{"compound": "NiPd", "space_group": "R3̄m, #166", "system": "(0001) in-plane biaxial strain of +1%", "method": "DFT-PBEsol", "N(E) within ~0.2 eV of E_F [states/eV per atom]": 1.565, "average v_F [10⁵ m/s]": 2.938, "spin polarization near the Fermi level [%]": -77.17, "largest single-site spin moment (m_max) [μ_B]": 0.857, "strain energy [meV atom⁻¹]": 2.733, "mean in-plane normal stress in the tension-positive convention [GPa]": 3.645}
{"compound": "AlAuTe₂", "space_group": "R3̄m, #166", "method": "PW91", "N(E) within ~0.2 eV of E_F [states/eV per atom]": 0.457, "average v_F [10⁵ m/s]": 7.168}
{"compound": "SnPd₃", "space_group": "P6̄m2, #187", "system": "(0001) in-plane biaxial strain of +2.4%", "method": "DFT (LDA)", "N(E) within ~0.2 eV of E_F [states/eV per atom]": 0.697, "average v_F [10⁵ m/s]": 3.874, "strain energy [meV atom⁻¹]": 6.108, "mean in-plane normal stress in the tension-positive convention [GPa]": 2.550}
{"compound": "aluminum antimonide", "space_group": "P4/nmm, #129", "method": "DFT-r2SCAN", "remark": "doubtful", "N(E) within ~0.2 eV of E_F [states/eV per atom]": 0.531, "average v_F [10⁵ m/s]": 8.692}
{"compound": "SnGe", "space_group": "F4̄3m, #216", "method": "DFT-PBE", "remark": "doubtful", "N(E) within ~0.2 eV of E_F [states/eV per atom]": 0.059}
{"compound": "MnFePd3Ni3", "space_group": "P-4m2", "method": "revTPSS", "N(E) within ~0.2 eV of E_F [states/eV per atom]": 0.600, "spin polarization near the Fermi level [%]": -41.00, "largest single-site spin moment (m_max) [μ_B]": 3.721}
{"compound": "MoWTaN₃", "space_group": "P3m1, #156", "system": "(0001) in-plane biaxial strain of -1%", "method": "DFT-PBEsol", "N(E) within ~0.2 eV of E_F [states/eV per atom]": 0.491}
{"compound": "Ti₃Nb₂N₅", "space_group": "I4/mmm, #139", "system": "+1% [100] uniaxial strain", "method": "DFT-PBEsol", "N(E) within ~0.2 eV of E_F [states/eV per atom]": 0.438, "strain energy [meV atom⁻¹]": 1.276, "uniaxial stress (+ tensile, − compressive) [GPa]": 4.203}